| compound | space group | system | theory | remark | E − E(Imm2 order, 40% unlike pairs) [meV per atom] |
|---|---|---|---|---|---|
| BeHgZn3Se5 (beryllium mercury zinc selenide) | #5 | ordering with Imm2 symmetry, 20% of pairs unlike | HSE12 | doubtful: it includes the strain energy of another functional's geometry | -1.147 |